DFT results

DFT (r2SCAN) run on the fcc Rh(111) / 4 atomic planes of bcc Mo(110) / fcc Rh(111) junction, listed from the bottom up, matched at 6:5:6 surface cells, strained by up to 3%, each crystal's close-packed rows turned from the last one's by 19° then 19°, the two leads twinned (remark: an idealized interface; a lower structure may exist) finished: interlayer distance between Mo and the upper Rh = 2.24 Å, smallest Mo–Rh nearest-neighbor distance at the interface with the upper Rh = 2.42 Å
PBEsol ΔSCF on r2SCAN+rVV10 geometries run on (2×1)-reconstructed Si(100) surface with each dimer atom capped by one Cl, S atom (bonded to 2 Si of the surface) of adsorbed atomic S, coverage = 0.85/nm2 (remark: its lab check passed, but had no case like this; a bond of the surface opens) finished: S 2p3/2 binding energy (referenced to the vacuum level of the adsorbate-free surface, calibrated to one measured line) = 167.43 eV
PBE0-D3(BJ)//ωB97X-D3(BJ) run on gaseous Si(tBu)F2, name: (tert-butyl)difluorosilicon (remark: this method's mean absolute error is over its lab check's limit) finished: adiabatic electron affinity Eea = 1.59 eV
r2SCAN+rVV10 run on OH-terminated amorphous SiO2 (4.1 OH/nm²), reaction O-H* + O-Zr(NEtMe)3* → (O)2Zr(NEtMe)2* + HNEtMe (later ligand exchange; following O-H* + Zr(NEtMe)4 → O-Zr(NEtMe)3* + HNEtMe; the grafted Zr is bonded to one O of the surface), cell cross-section 1.45 nm² parallel to the surface (remark: one patch of a glass that a learned potential made) finished: d(H–N) at the TS (bond formed) = 1.28 Å, d(Zr–O) at the TS (bond formed) = 3.23 Å, R(O-H) in the transition-state geometry, bond broken = 1.20 Å, R(Zr-N) in the transition-state geometry, bond broken = 2.17 Å, lower bound on the size of the imaginary frequency along the reaction coordinate at the TS = 579 cm-1
HSE06 ΔSCF on r2SCAN+rVV10 geometries run on AlN(0001) slab with a mixed top termination of 75% Al–NH2 and 25% Al–NH3, B atom (bonded to 3 Cl, and to N of the surface) of intact adsorbed BCl3, coverage = 1.00/nm2 (remark: not checked against measurements; the slab has an unscreened polarization field) finished: boron 1s core-electron binding energy shift (ΔCEBE) from B bonded to 3 Cl in gaseous BCl3 = -3.53 eV
r2SCAN+rVV10 run on Sc-doped wurtzite AlN with Sc on 25% of cation sites, zero stress, single Al36Sc12N48 SQS, homogeneous polarization switching via the nonpolar h-BN-like phase finished: half of the polarisation reversal 2P_s along the c-axis = 116.9 μC/cm², mean anion displacement relative to the cations = 1.090 Å, effective charge per anion over the polarization reversal path = -3.00 e
r2SCAN+rVV10 run on bare Ru(0001), reaction Ru(tmm)(CO)3 → C7H5O3Ru* + H* (by C-H scission; Ru(tmm)(CO)3 = tricarbonyl(trimethylenemethane)ruthenium) at a full inhibitor layer of HCOOH (bound by HCOOH → CHO2* + ½ H2; 7.6 per nm²), less one molecule per cell,, 1.57 nm² cell (remark: an unconfirmed saddle; the inhibitors move aside, over an unknown barrier) finished: reacting C-H distance at the transition state = 1.61 Å, reacting H-Ru distance at the transition state = 1.63 Å, reacting C-Ru distance at the transition state = 2.13 Å
ωB97X-D3(BJ) run on gaseous GeH2F⁺, singlet, cation of: fluorogermyl radical finished: central atom–ligand distance d(Ge–H) = 1.515 Å, distance between Ge and F = 1.674 Å, smallest ∠(F–Ge–H) = 113 deg, largest F–Ge–H bond angle = 114 deg, H–Ge–H interatomic angle = 133 deg